DFT results

| Formula | Symmetry | System | Method | Remark | Result |
|---|---|---|---|---|---|
| LiRuIn2 | Fm-3m | - | DFT (PBE) | doubtful: the differences between the cells may be largely numerical noise or rounding; without LO-TO splitting | maximum zone-center phonon frequency (no LO-TO splitting) 356 cm⁻¹ |
| ordered In0.5Ga0.5P0.5As0.5 | R3m | +1.5% biaxial strain in the (0001) plane, other dimensions held | PBE0@PBE | doubtful: a single step from semilocal orbitals may not be sound here | calculated band gap Eg 0.66 eV |
| LiInPI | R3m | at 0.5 GPa | HSE06@PBE | - | calculated band gap Eg 1.21 eV |
| VCrH | Cm | - | PET-MAD-S 1.6 (machine-learned potential) | - | average volume per atom 8.9 A^3/atom |
| BiSbSeTe2 | Cm | +2% biaxial strain in the (001) plane | PBE+D3(BJ) | - | calculated direct band gap 0.227 eV |
| Sr2HfPbO6 | C2/m | - | MACE-MPA-0 (machine-learned potential) | - | average volume per atom 14.5 A^3/atom |
| Cd5ZnS5Se | P3m1 | - | Stillinger-Weber (force field) | - | c44 37.11 GPa; polycrystalline Poisson's ratio ν (Hill average) 0.242; longitudinal sound velocity vl (polycrystalline) 4.883 km s⁻¹; S-wave velocity of the polycrystalline material 2.849 km s⁻¹; Debye temperature from elastic constants 324.3 K |
| Ni2InSb | Pmn21 | - | PET-OMat-S (machine-learned potential) | without LO-TO splitting | maximum zone-center phonon frequency (no LO-TO splitting) 222 cm⁻¹ |
| Cr7AgO12 | Im-3 | - | PBE+U | - | maximum atom-resolved spin moment 3.040 μ_B |
| ordered Ta0.5Nb0.5Sb | Imm2 | - | SevenNet-l3i5 (machine-learned potential) | doubtful: it relaxed to a cell whose proportions differ from the given one's by over 8% | compression modulus 126 GPa |
| wurtzite MgO | P63mc | +3.6% shear strain between [1-100] and [0001] | PBEsol+D3 | - | conduction-band effective mass 0.32 m_e |
| ordered Sb2Se0.5Te2.5 | C2/m | - | PBE+D3(BJ) | - | average volume per atom 30.6 A^3/atom |